At the r²SCAN+rVV10 level, amorphous Si:H (27 at.% H, ρ = 2.068 g/cm³) (remark: a learned potential made the glass) shows a pressure of 2.2 GPa.
At the r²SCAN+rVV10 level, amorphous Si51Ca31P18 oxide (remark: a learned potential made the glass) shows a dielectric constant (electronic part) of 2.44 and a static dielectric constant of 6.66.